The reaction O-H* + AlMe2(OiPr) → O-AlMe2* + iPrOH (AlMe2(OiPr) = isopropoxodimethylaluminium) on TiN(111), with a full layer of O in the places of the next N, and H on one O in three (0.93 nm² cell, gas at 10 Pa) was studied in transition-state theory on r²SCAN+rVV10 (remark: this method missed its lab check on sticking probabilities; an upper limit; no saddle was found; with estimated vibrations), where its log10 of the net rate per site in s⁻¹ at 150 °C, ignoring competing reactions equals 4.4, its log10 of the net rate per site in s⁻¹ at 250 °C, ignoring competing reactions equals 4.3, its log10 of the net rate per site in s⁻¹ at 350 °C, ignoring competing reactions equals 4.3 and its log10 of the net rate per site in s⁻¹ at 450 °C, ignoring competing reactions equals 4.2.
ZrO2:Ca (6.25 cat%) in the monoclinic P21/c phase with compensating V_O on 3.12% of sites (epitaxially strained to the (001) plane of the polar phase at -2% biaxial strain, in its own lowest-energy orientation, single Zr30Ca2O62 SQS) was studied in DFT-PBEsol (remark: not checked against measurements), where its smallest pseudocubic lattice constant equals 4.977 Å, its intermediate pseudocubic lattice parameter equals 5.102 Å and its longest pseudocubic lattice constant equals 5.430 Å.
Within spin-polarized r²SCAN+rVV10 on geometries relaxed without spin, a shorted MFM capacitor with a Pca21 Hf0.5Zr0.5O2(001) ferroelectric layer and SrVO3(001) electrodes (SrO termination) (8 cation planes thick, ordered alloy, cubic perovskite SrVO3 strained to fit the film, abrupt single-domain model, polarization counted from cubic fluorite) (remark: the same calculation in r2SCAN+rVV10 missed its lab check; the electrode is strained by up to 6.8%; sensitive to spin; includes any change in the interface's bonding) is found to have a Δφ_Bn on switching P from pointing toward the electrode to pointing away from it of -0.38 eV.
rutile-type TiO2 with 2 substitutional Al on the Ti sublattice and 1 vacancy on the O sublattice per 8-formula-unit cell (most stable structure found, monoclinic Cm, (110) film epitaxially constrained to IrO2, axes referred to ideal rutile with a ≤ b) was studied in DFT-PBEsol (remark: not checked against measurements; the cell is polar, so this may be a frozen ferroelectric's response; undoped rutile TiO2 comes out much too soft; includes local shifts around the defects), where its polarization P from ionic displacements and formal charges equals 24.0 μC cm⁻².
The C_Si-F_C associate in 4H-SiC (P6_3mc) (4H polytype, charge +3, Cs symmetry, local vibrational mode: the highest of 2) was studied in HSE06 at r²SCAN's lattice, where its ν_harm equals 1051 cm⁻¹.
Nb lattice-matched in-plane to an V(100) substrate (2 atomic layers) was studied in r²SCAN+rVV10 (remark: the slab's magnetism may be an artefact), where its work function equals 4.41 eV, its d_min between first-ML atoms and substrate V equals 2.52 Å, its net atomic charge from Bader analysis, per first-layer atom equals 0.00 e, its surface-layer spin moment per atom, magnitude, from Hirshfeld analysis equals 0.00 μ_B and its ε_d − E_F (top layer) equals 0.66 eV.
Within optB88-vdW//rev-vdW-DF2, CHC* dissociation into CH* and C* on the Co/Si-terminated CoSi(100) surface (remark: not checked against measurements; the surface itself rearranges) is found to have a Δ_rE for separately adsorbed species of 0.56 eV.
Within DFT (r2SCAN), ZrO2 in the polar orthorhombic Pca2_1 phase (monodomain (011) film at a biaxial strain of +2%, Voigt axes set with 1 on the long axis and 3 on the polarization vector counted from the fluorite structure) (remark: not checked against measurements) is found to have a C11 of 234 GPa, a C22 of 352 GPa, a C33 of 357 GPa, a C23 of 108 GPa, a C13 of 55 GPa and a C12 of 82 GPa.
Within a mean-field microkinetic model on RPBE//rev-vdW-DF2 (worse than guessing on published processes), thermal atomic layer deposition of Ru on Ru(10-15) using CpRu(CO)2Et and NH3 (doses: 10 Pa for 2 s then 100 Pa for 10 s, with 5 s purges) (remark: this model missed its lab check; every site acts as a step edge in the model; the precursor already loosens a ligand as it lands; the model has no sink for the precursor's carbon, so any that stays limits growth) is found to have a T_min of the ALD window (scan range 50–400 °C) of 400 °C.
Within ωB97M-V//ωB97X-D3(BJ), the gas-phase dissociative ionization e⁻ + HfCl(NMe2) → HfCl + NMe2⁺ + 2 e⁻ (remark: not checked against measurements; the spin-orbit correction may lower a closed shell slightly too much; a ground state's spin is unsure; the ion is taken intact, though it has a lower isomer) is found to have a thermochemical threshold at 0 K of 12.85 eV.
Within r²SCAN+rVV10, B_Se in gamma-InSe (R3m) (lattice site of multiplicity 3 and Wyckoff letter a, bonded to 3 In, bond lengths averaging 2.65 Å) is found to have a boron Bader net charge at a total defect charge of 0 of -0.71 e and a boron Bader net charge at a total defect charge of -1 of -0.74 e.
Within DFT (r2SCAN), an O atom (bonded to 2 In and 1 Zn; 3.54 Å from the defect) at interstitial H (charge -1; as a hydroxyl; nearest metals Ga at 2.4 Å, Zn at 2.4 Å, Ga at 2.6 Å, In at 2.8 Å and Zn at 2.9 Å) in amorphous indium gallium zinc oxide with an atomic ratio of In:Ga:Zn = 2:2:1 (remark: not checked against measurements; a learned potential made the glass; it may ionize in a larger cell; metals trap two of the electrons, and in HSE06 such forms are almost never as stable as charge +1; without the cell's charged background, about 0.2 eV higher per unit of positive charge; with the core hole its sign may differ) is found to have an initial-state ΔBE(O 1s) vs. the O mean in the defect-free film of -0.08 eV and an initial-state ΔBE(O 1s) vs. the same atom without the defect of 0.26 eV.
Within r²SCAN+rVV10, a P42/nmc-phase Hf0.5Zr0.5O2(100) slab between two Ti-terminated TiN(111) contacts held at the same potential (8 cation planes thick, ordered alloy, clamped to the polar phase's lattice, pseudocubic indices, fourfold axis in the plane along the polar phase's long axis, rock-salt TiN strained to fit the film, abrupt single-domain model, at the wider of its two interfaces) (remark: not checked against measurements) is found to have a number of contacts per unit area between film Hf and electrode Ti atoms of 12.6 per nm², a minimum Hf(film)–Ti(electrode) interatomic distance d_min of 2.89 Å and a mean separation of film Hf and electrode Ti atoms in contact across the interface of 3.30 Å.
The O_As-H_i associate in zincblende AlAs (global-minimum configuration found for each charge state) was studied in DFT (r2SCAN) (remark: not checked against measurements), where its relaxation volume in charge state 0 equals -21.5 Å3, its min. slope of formation energy vs. (001) biaxial tensile strain across orientational variants of the defect, charge 0 equals 66 meV/%, its (dE_f/dε_∥)_max over orientations, (001) biaxial strain, tension positive, q = 0 equals 188 meV/%, its dE_f/dε for uniaxial stress ∥ [110] (ε > 0 in tension, q = 0, min. over orientations) equals -26 meV/% and its strain derivative of the defect formation energy for uniaxial stress along [110] (tensile strain positive), charge state 0, maximum over defect orientations equals 108 meV/%.
Within r²SCAN+rVV10, single Ta atom on freestanding 1H-MoS2 monolayer with two adjacent S column vacancies (four S atoms missing) (at the preferred binding site) (remark: a lower state that displaces an atom of the sheet isn't counted) is found to have an atom–sheet distance, measured from the sheet's mid-plane of 0.23 Å, a net Bader charge of Ta of 1.38 e, a Hirshfeld moment on Ta of 0.01 μ_B, a N↑ − N↓ of 1 μ_B, a shortest Ta–S distance d_min of 2.43 Å and a shortest Ta–Mo distance d_min of 2.47 Å.
Within DFT (r2SCAN), a Ga atom (neighbours O at 1.84, 1.85, 1.85 and 1.90 Å; nearest metal Ga at 3.05 Å; 4.12 Å from the defect) at an O vacancy (charge +1; the missing O was bonded to 1 In, 1 Ga and 2 Zn; nearest metals Ga at 1.6 Å, Zn at 2.1 Å, In at 2.3 Å, Zn at 2.7 Å and Ga at 3.4 Å) in InGaZnO4 (amorphous, quench rate = 270 K/ps) (remark: not checked against measurements; a learned potential made the glass; the structure isn't a minimum in HSE06; this method's Ga and In couplings were 30 to 70% too small in two measured radicals; the isotropic part lacks core polarization; this form is never the stable one in HSE06) is found to have a ⁶⁹Ga Fermi-contact hyperfine constant of 61.4 MHz, a ⁶⁹Ga hyperfine tensor eigenvalue closest to zero of 56.9 MHz, a principal ⁶⁹Ga hyperfine coupling constant of intermediate magnitude of 57.4 MHz and a principal value of A(⁶⁹Ga) with the largest magnitude of 70.0 MHz.
polar orthorhombic (Pca21) ZrO2 with Y on 12.5% of the cation sites and Nb on 12.5% of the cation sites (stress-free, one quasi-random Zr24Y4Nb4O64 cell, uniform polarization reversal with oxygen crossing the cation planes, through Pbcm) was studied in DFT (LDA) (remark: the same calculation in r2SCAN+rVV10 missed its lab check; real films switch at far lower fields), where its intrinsic coercive field from max. dE/dP along the path, forward switching equals 14.5 MV/cm and its E_c (intrinsic, max. path slope, backward) equals 15.4 MV/cm.
Al2O3 (R-3c) (corundum phase, (0001) biaxial tension, equal in-plane strains, relaxed along the plane normal) was studied in DFT (r2SCAN) (remark: past the first instability in r2SCAN; on a coarse k-mesh that may miss the band edges), where its bandgap at the r2SCAN peak stress equals 2.39 eV.
The V_O-V_O associate in Si2N2O (Cmc2_1) (charge +2, atom: N with 3 Si at 1.65 to 1.77 Å, 2.7 Å from the defect) was studied in PBEsol ΔSCF on r²SCAN geometries (remark: such values missed their lab check), where its ΔE_B(N 1s) relative to the perfect crystal equals 1.95 eV.
Within r²SCAN+SOC + a Boltzmann size-effect model, D022 NbPd3 (I4/mmm) (orientation-averaged, single crystal, diffuse surface scattering (p = 0)) (remark: not checked against measurements; its bulk resistivity comes from a calculation that missed its lab check) is found to have a ρ_film (5 nm, 295 K) of 28.7 μΩ-cm, a ρ_film (10 nm, 295 K) of 21.6 μΩ-cm, a ρ_film (20 nm, 295 K) of 17.7 μΩ-cm and a ρ_film (50 nm, 295 K) of 15.4 μΩ-cm.
layered hexagonal (held flat) GaN with Zn on 25% of the cation sites and Hf on 25% of the cation sites (stress-free, one quasi-random Ga24Zn12Hf12N48 cell) was studied in HSE06 on r²SCAN+rVV10 geometries (remark: not checked against measurements), where its energy relative to the wurtzite-type (B4) structure equals 193.0 meV per formula unit.
Within PBE0-D3(BJ)//ωB97X-D3(BJ), the gas-phase dissociation Rh(Me-amd)(C2H4)2 → Rh(Me-amd)(C2H4) + C2H4 (Me-amd: N,N'-dimethylacetamidinato) (remark: not checked against measurements) is found to have a bond dissociation energy D_0 of 1.63 eV.
Within RPBE//r²SCAN+rVV10, the reaction Sc* + 3 F* + 2 CO(g) → Sc vacancy + ScF3(CO)2(g) at a top Sc atom (originally bonded to 5 F) on ScF3(100) at its fivefold site (1.62 nm² cell) (remark: not checked against measurements; the vacancy's form may be peculiar to r2SCAN+rVV10) is found to have a ΔE_rxn per atom removed (overall reaction) of 3.90 eV.
Within ωB97M-V without VV10//ωB97X-D3(BJ), gaseous GeHEt (name: ethylhydridogermanium) is found to have a magnitude of the dipole moment of 0.77 D.
gaseous MoBr(CO)4⁻ (singlet, anion of: bromotetracarbonylmolybdenum) was studied in ωB97X-D3(BJ), where its Mo Hirshfeld charge equals 0.21 e, its Br Hirshfeld charge equals -0.42 e, its lowest net charge of one carbonyl ligand from Hirshfeld population analysis equals -0.26 e and its maximum Hirshfeld partial charge among the CO ligands equals -0.14 e.
gaseous YEtCl2⁻ (doublet, rearranged, anion of: dichloro(ethyl)yttrium) was studied in ωB97X-D3(BJ), where its ZPE equals 1.749 eV.
Within harmonic transition-state theory on rev-vdW-DF2, Ta((CH3)3CNH2)(NH)* → Ta(NH)* + (CH3)3CNH2* on the N-terminated ε-TaN(10-11) surface (remark: this method missed its lab check on barriers; the barrier may be far too high, as the path may not begin at the reactant's lowest pose) is found to have a base-10 logarithm of the forward reaction rate constant in s⁻¹ at 200 °C of -0.9, a base-10 logarithm of the forward reaction rate constant in s⁻¹ at 300 °C of 1.7, a base-10 logarithm of the forward reaction rate constant in s⁻¹ at 400 °C of 3.5 and a log10 of the site-normalized backward rate constant in s⁻¹ at unit coverages, 300 °C of -0.1.
the reaction SiHF3* → SiF3* + H* on Si-terminated Mo5Si3(110) was studied in harmonic transition-state theory on rev-vdW-DF2 (remark: this method missed its lab check on barriers; the saddle is mainly another motion than the bond's breaking), where its base-10 logarithm of the forward reaction rate constant in s⁻¹ at 200 °C equals 10.0, its base-10 logarithm of the forward reaction rate constant in s⁻¹ at 300 °C equals 10.3, its base-10 logarithm of the forward reaction rate constant in s⁻¹ at 400 °C equals 10.5, its log10 of the site-normalized backward rate constant in s⁻¹ at unit coverages, 300 °C equals 2.0 and its log10 of the reactive sticking probability at 300 °C equals -3.0.
HfO2 in the tetragonal P42/nmc phase with 6.25% silicon substitution on the cation sublattice (epitaxially strained to the (001) plane of the polar phase at -2% biaxial strain, in its own lowest-energy orientation, single Hf30Si2O64 SQS) was studied in r²SCAN+rVV10 (remark: not checked against measurements; the tetragonal cell is distorted, and is tetragonal only on average), where its smallest pseudocubic lattice constant equals 4.888 Å, its intermediate pseudocubic lattice parameter equals 5.165 Å and its longest pseudocubic lattice constant equals 5.232 Å.
Within LAK on r²SCAN geometries, a Zn atom (bonded to 4 O; 2.63 Å from the defect) at an O vacancy (charge +2; the missing O was bonded to 2 In and 1 Ga; nearest metals In at 2.3 Å, In at 2.3 Å, Ga at 2.4 Å, Zn at 2.6 Å and Zn at 3.4 Å) in amorphous indium gallium zinc oxide with an atomic ratio of In:Ga:Zn = 4:2:3 (remark: such values missed their lab check; a learned potential made the glass) is found to have a ⁶⁷Zn C_Q of 21.1 MHz.
Within r²SCAN+rVV10, the band of the antisymmetric Si-Cl stretch of Cl bonded to Si (one mode per cell) at the reacting site after the step SiCl2(g) → SiCl2* (at the two atoms of one dimer (bare Si and bare Si)) on clean, 2×1-reconstructed (001) face of silicon (A_cell = 2.4 nm²) (remark: the product may have lower forms) is found to have a d_avg of the bonds involved in the stretching mode of 2.046 Å and a longitudinal interatomic force constant (Cartesian IFC) of the bond of 15.1 eV/Å².
Os on Al's site in wurtzite AlN (P63mc) (charge +1, atom: Al with 4 N at 1.88 to 1.99 Å, 4.7 Å from the defect) was studied in r²SCAN ΔSCF (remark: such values missed their lab check, which had only other elements), where its ΔE_B(Al 2p) relative to the perfect crystal equals 0.66 eV, its Al 2p BE shift due to initial-state effects, relative to the perfect lattice equals 0.72 eV and its screening contribution to the Al 2p binding-energy shift with respect to the pristine crystal equals -0.06 eV.